## low-density non-crystalline InGaZnO4 (mass density 4.75 g/cm³), Zn atom (neighbours O at 1.94, 1.96 and 1.98 Å; H at 1.64 Å; nearest metal Zn at 2.85 Å; 1.64 Å from the defect) at interstitial H (charge -1; as H on metal; nearest metals Zn at 1.6 Å, In at 2.1 Å, Zn at 2.1 Å, Ga at 3.0 Å and In at 3.2 Å)
LAK ΔSCF on r²SCAN geometries results
remark: not checked against measurements; a learned potential made the glass; usually not the lowest form at this charge; without the cell's charged background, about 0.2 eV higher per unit of positive charge
E_B(Zn 2p) − ⟨E_B(Zn 2p, defect-free film)⟩: -0.30 eV